Calculated properties

At the DFT-r2SCAN level, a substitutional As impurity at the Bi site (AsBi) in rhombohedral scandium bismuth sulfide (Sc₂BiS) (R3̄m, No. 166) (1 in 7) shows an a-axis length of 3.900 Å, a c of 19.68 Å, a mean distance between the dopant and its 6 nearest neighbours of 2.754 Å and a relative variation of the volume per atom of -1.514 %.
According to Stillinger-Weber (force field), monoclinic zinc mercury selenide (Zn₃HgSe₄) (Cm, No. 8) has a polycrystalline shear modulus in the Voigt-Reuss-Hill approximation of 27.29 GPa, an E_VRH of 72.09 GPa, a largest normal-mode wavenumber at the simulation cell's Brillouin-zone center of 327.2 cm⁻¹, an energy relative to the composition-weighted average of ZnSe and HgSe in their P63mc forms of 12.53 meV atom⁻¹, a polycrystalline Poisson's ratio ν (Hill average) of 0.321 and a longitudinal acoustic velocity (polycrystalline average) of 4.097 km s⁻¹.
According to DFT (LDA), the (110) surface of MnPt2Al (P4/mmm) (4.0 Å film) (remark: not the ground state) has a total magnetic moment per atom of 1.1 μ_B/atom.
At the DFT-PBEsol level, a neutral Nb vacancy (VNb) in cubic barium titanium niobium oxide (Ba₂TiNbO₆) (Fm3̄m, No. 225) (40-atom cell, from the pure elements) shows an E_form of 6.8 eV.
At the PBEsol+DMFT level, the (110) cubic Mo-Co-Al compound MoCo₂Al surface (Fm3̄m, No. 225) (8.2 Å film) shows a computed energy gap of 0.0 eV.
According to DFT-PBEsol, monoclinic Ag-Al compound AgAl (P2₁/m, No. 11) has a near-Fermi-level density of states (DOS, window half-width ≈ 0.2 eV) of 0.232 states/eV per atom.
At the DFT-r2SCAN level, a neutral La vacancy (VLa) (next to 3 Ir and 3 Te) in rhombohedral La₈Ir₃Te₄Se (R3̄m, No. 166) (32-atom cell) shows an average nearest-neighbor outward relaxation at the defect site of -0.144 Å and a largest displacement of a host atom of 0.179 Å.
At the DFT-r2SCAN level, a neutral B interstitial in V15Ru (Pm-3m) (32-atom cell) shows a largest displacement of a host atom of 0.533 Å.
According to DFT-HSE06, the (100) tetragonal Cu₂CdSiS₄ surface (I4̄2m, No. 121) (8.1 Å film) has a computed minimum direct energy gap of 1.455 eV. Measurements on bulk Cu2CdSiS4 (orthorhombic, Pmn21) find a band gap of 2.45 eV.
According to DFT-HSE06, the (110) tetragonal Fe₂GeSi surface (P4/mmm, No. 123) (3.9 Å film) has a near-Fermi-level density of states (DOS, window half-width ≈ 0.2 eV) of 0.199 states/eV per atom, a spin polarization ratio near the Fermi energy of 45.51 % and a maximum local spin moment of 2.642 Bohr magnetons.
At the DFT-PBEsol level, a (112̄0)-oriented surface of trigonal cesium zinc indium chloride (CsZnInCl₆) (P312, No. 149) (9.7 Å film) shows a surface energy γ of 0.1 J/m².
At the DFT-r2SCAN level, Ge substituting for Si in ScPdSi (Pnma) (1 in 8) shows an a-axis length of 6.580 Å, a lattice parameter b of 4.064 Å, a c of 7.453 Å, a mean distance between the dopant and its 9 nearest neighbours of 2.730 Å and a relative variation of the volume per atom of 0.578 %.
According to DFT-r2SCAN, a neutral In vacancy (VIn) in trigonal Y-Pt-Ag-In compound Y₃Pt₂AgIn₃ (P31m, No. 157) (27-atom cell) has an average nearest-neighbor outward relaxation at the defect site of -0.632 Å and a largest displacement of a host atom of 2.394 Å.
According to r²SCAN+D3(BJ), a substitutional Pb impurity at the Sb site (PbSb) (site 2 of 3) in monoclinic ScSb₃Se₃Te₃ (Cm, No. 8) (1 in 9) has an a-axis length of 7.079 Å, a lattice parameter b of 4.088 Å, a c of 20.39 Å, a mean distance between the dopant and its 6 nearest neighbours of 3.109 Å and a relative variation of the volume per atom of 0.568 %.
According to DFT-r2SCAN, a neutral Sn vacancy (VSn) in cubic Au-Cu-Sn compound AuCu₄Sn (F4̄3m, No. 216) (24-atom cell) has an average nearest-neighbor outward relaxation at the defect site of -0.068 Å and a largest displacement of a host atom of 0.300 Å.
According to rVV10, tetragonal Co-Pd-Ni compound CoPdNi₂ (P4/mmm, No. 123) has a total magnetic moment per atom of 0.8 μ_B/atom.
According to DFT (LDA), a (101̄0)-oriented surface of hexagonal magnesium rhodium aluminum silicide (Mg₃RhAl₃Si₂) (P6̄2m, No. 189) (17.4 Å film) has a work function Φ of 4.1 eV.
At the DFT-PBEsol level, a neutral Te vacancy (VTe) (site 1 of 3) in a sheet of Mo₂SeTe₃ (36-atom cell, from the pure elements) shows an E_form of 2.4 eV.
At the DFT-r2SCAN level, a (112̄0)-oriented surface of hexagonal tungsten ruthenium boride (WRuB₄) (P6̄m2, No. 187) (4.4 Å film) shows a surface energy γ of 3.3 J/m².
At the MACE-MPA-0 (machine-learned potential) level, a (112̄0)-oriented surface of hexagonal barium strontium oxide (BaSrO₂) (P6̄m2, No. 187) (7.3 Å film) shows a surface energy γ of 0.6 J/m².
At the HSE12 level, a neutral Sc vacancy in a sheet of ScInS3 (20-atom cell) (remark: doubtful: the cell, or its vacuum, may be too small for this result) shows a computed largest energy gap near the Fermi level of 2.073 eV, a computed energy separation between the highest filled and lowest empty states of 2.073 eV and a maximum local spin moment of 0.390 Bohr magnetons.
At the DFT-PBEsol level, a neutral Ag vacancy (VAg) in orthorhombic Sr-Pd-Ag compound Sr₅Pd₂Ag (Fmmm, No. 69) (32-atom cell, from the pure elements) (remark: doubtful: it relaxed to a cell whose proportions differ from the given one's by over 8%) shows an E_form of 0.8 eV.
At the DFT-r2SCAN level, a substitutional W impurity at the Nb site (WNb) (next to 8 Nb) in cubic Nb-Mo compound Nb₉Mo₇ (Pm3̄m, No. 221) (1 in 18) shows an a-axis length of 6.448 Å, a mean distance between the dopant and its 8 nearest neighbours of 2.789 Å and a relative variation of the volume per atom of -0.315 %.
At the DFT (LDA) level, orthorhombic Cd₆Te₅Se (I222, No. 23) (remark: doubtful: it includes the strain energy of another functional's geometry) shows a formation energy per atom of -0.3 eV atom⁻¹.
At the DFT-HSE06 level, the (100) tetragonal HfAsP surface (P4/nmm, No. 129) (3.6 Å film) shows a computed energy gap of 0.9 eV.
According to DFT-PBEsol, a substitutional Al impurity at the Ta site (AlTa) in tetragonal Ta-Pd compound TaPd (P4/nmm, No. 129) (1 in 16) has a substitution energy of -0.7 eV.
According to DFT-r2SCAN, a substitutional Co impurity at the Ru site (CoRu) in tetragonal Ta-Ru-Cu compound TaRuCu₂ (I4/mmm, No. 139) (1 in 9) has an a-axis length of 3.629 Å, a c of 8.158 Å, a mean distance between the dopant and its 12 nearest neighbours of 2.649 Å and a relative variation of the volume per atom of -0.701 %.
According to DFT-HSE06, the (112̄0) hexagonal La-Ru compound LaRu surface (P6₃/mmc, No. 194) (7.3 Å film) (remark: doubtful: it includes the strain energy of another functional's geometry) has a surface energy γ of 1.2 J/m².
According to OFR2, the neutral Se self-interstitial (Seᵢ) in trigonal magnesium scandium selenide (MgScSe₂) (P3̄m1, No. 164) (36-atom cell, from the pure elements) (remark: doubtful: it includes the strain energy of another functional's geometry) has an E_form of 0.9 eV.
At the DFT-HSE06 level, tetragonal Nb-Pd-Ag compound NbPd₁₄Ag (P4/mmm, No. 123) shows a near-Fermi-level density of states (DOS, window half-width ≈ 0.4 eV) of 0.658 states/eV per atom.
At the BEEF-vdW level, monoclinic La-Y-Ni-Zn compound LaY₂Ni₄Zn₂ (C2/m, No. 12) shows a near-Fermi-level density of states (DOS, window half-width ≈ 0.4 eV) of 0.700 states/eV per atom.
At the DFT-PBEsol level, tetragonal Fe-Ni-Cu compound Fe₂Ni₃Cu (P4/mmm, No. 123) shows an a-axis length of 2.481 Å, a c of 10.50 Å, a mass density of 9.023 g cm⁻³, a mean nearest-neighbour (NN) spacing of 2.465 Å and an average distance d_avg from Ni to the 12 nearest atoms of 2.479 Å.